## an antiparallel bilayer of H-WTe2 in AbA AcA stacking, sites lettered from the bottom, anions in capitals
r2SCAN+rVV10 results
remark: not checked against measurements
energy relative to AbA BaB stacking: 92.48 meV per unit cell
interlayer spacing between the facing atomic planes: 4.235 Å